r²SCAN-D4 gives Si in LAU-type silica with 0 Ge a −ΔE$_{ads}$(H$_{2}$O) of 35.6 kJ/mol, a −ΔE$_{ads}$(CH$_{3}$CN) of 57.1 kJ/mol and a pore limiting diameter of 3.3 Å.